1. cubic Ga4Ni4Eu3 in I-43m: r²SCAN wavelength of the dip in reflectivity 670 nm, minimum reflectance of the dip 45 %
2. rhombohedral Fe2MgPbO6 in R3: r2SCAN+U n(O 2p) per atom summed over filled states 5.1, centroid of the occupied O 2p PDOS (E_VBM = 0) -2.45 eV